Formula	System	Theory	Remark	Adsorption energy of the reactant before it reacts (negative values mean binding) [eV]	Energy of the separated products relative to the separated reactants [eV]	Product-complex energy relative to the separated reactants (products adsorbed, not yet desorbed) [eV]	Desorption energy of the gaseous product [eV]
α-quartz SiO2(10-10) with 7.6 vicinal silanols per nm²	reaction O-H* + SiH3(NiPr2) → O-SiH3* + HNiPr2 (first ligand exchange), 1.31 nm² cell	RPBE//r²SCAN+rVV10	not checked against measurements	0.46	-0.47	-0.10	-0.37